Calculated properties

| Crystal | Space group | Functional | Result |
|---|---|---|---|
| Sc$_5$TiAs$_6$ | C2/m, monoclinic | r²SCAN | number of electrons in occupied 3d states per Sc atom 1.8; number of electrons in occupied 3d states per Ti atom 2.7; occupied Ti 3d band center relative to the Fermi level -2.71 eV; number of electrons in occupied 4s states per As atom 1.6; occupied As 4s band center relative to the Fermi level -11.15 eV; number of electrons in occupied 4p states per As atom 4.0 |
| BaSr$_2$Ag | Pnma, orthorhombic | r²SCAN | number of electrons in occupied 5p states per Ba atom 6.0; occupied Ba 5p band center relative to the Fermi level -14.55 eV; number of electrons in occupied 4d states per Ag atom 9.9; occupied Ag 4d band center relative to the Fermi level -4.91 eV |